Compound & Symmetry & Theory & Result \\
\hline
Sr$_{5}$CaTe$_{6}$ & C2/m & r²SCAN+rVV10 & ratio of bulk to shear moduli (K/G) 1.57; speed of sound (longitudinal) 3.81 km s⁻¹; v$_{t}$ 2.24 km s⁻¹; mean sound velocity v$_{m}$ 2.48 km s⁻¹; Debye temp. 223 K; glass limit of κ$_{lat}$ 0.42 W/m·K \\
ordered Hf$_{2}$In$_{0.5}$Ga$_{0.5}$P & P$\bar{6}$m2 & r2SCAN meta-GGA & bare Drude plasma energy 3.07 eV; lowest bare plasma energy over all polarisations 2.52 eV; lowest bulk plasmon energy 18.01 eV; solar-weighted absorptance of an optically thick sample 46 %; T$_{lum}$ (film thickness 10 nm) 22 %; width of the hyperbolic region 0.00 eV \\
Zr$_{9}$Mo$_{4}$Co & P6$_{3}$/mmc & r2SCAN meta-GGA & reflectance (λ = 450 nm) 57 %; reflectance (λ = 550 nm) 59 %; reflectance (λ = 633 nm) 62 %; reflectance (λ = 650 nm) 62 % \\
Rh3Ir4Pt2 & C2/m & r2SCAN meta-GGA & average interband ε₂ between 800 and 2500 nm 89 \\
LaCoGe3 & Cmmm & r2SCAN meta-GGA & magnetization 0.074 T; spin polarization at E$_{F}$ -12 % \\
Ca3Ag8Sn & R3m & r2SCAN meta-GGA & density of states at the Fermi energy 0.30 per eV per atom \\
Ba2FeInO6 & Fm-3m & r²SCAN+U & Bader partial charge averaged over Ba sites 1.59 e; Bader partial charge averaged over Fe sites 1.99 e; Bader partial charge averaged over In sites 1.97 e; Bader partial charge averaged over O sites -1.19 e \\
YbRh2 & Fd-3m & HSE06 hybrid DFT & calculated bandgap 0.00 eV \\
Cs$_{2}$NpBr$_{4}$F$_{2}$ & C2/m & r²SCAN+U & number of 5p electrons per cesium atom in filled states 6.0; mean energy of the filled cesium 5p states measured from the valence band edge -6.85 eV; number of 6d electrons per neptunium atom in filled states 1.5; mean energy of the filled neptunium 6d states measured from the valence band edge -2.85 eV; number of 5f electrons per neptunium atom in filled states 3.7; mean energy of the filled neptunium 5f states measured from the valence band edge -1.05 eV \\
LiTiSi$_{2}$O$_{6}$ & C2/c & r²SCAN+U & opposite-spin valence band edge below the VBM 2.98 eV; energy separation between the spin-up and spin-down conduction band minima 0.57 eV \\
ordered KI$_{0.8}$Cl$_{0.2}$ & Immm & HSE06 hybrid DFT & calculated minimum direct band gap 4.98 eV; bandgap calculated with spin–orbit coupling (SOC) 4.68 eV; calculated lowest direct bandgap including spin-orbit interaction 4.68 eV \\
ScZr$_{2}$Cu$_{4}$Si$_{4}$ & Immm & r2SCAN meta-GGA & magnitude of e²qQ/h at the Zr site 14.8 MHz; highest Zr NQR frequency 4.29 MHz; EFG V$_{zz}$ (Cu) -1.98 ×10²¹ V/m²; η$_{Q}$(Cu) 0.44; magnitude of e²qQ/h at the Cu site 10.5 MHz; highest Cu NQR frequency 5.44 MHz \\